| Compound | Space group | System | Functional | Remark | Result |
|---|---|---|---|---|---|
| Ge₂SiN₄ | Pm, monoclinic | substitutional Al impurity at the Ge site (site 2 of 4), sublattice concentration 1/8 | GGA-PBEsol | doubtful | net spin moment of the cell 0.131 μB; largest spin moment on one atom 0.059 μB |
| PbSn4Se5 | I4/mmm | (110) surface, 6.0 Å film | r2SCAN+rVV10 | - | electron affinity 3.22 eV |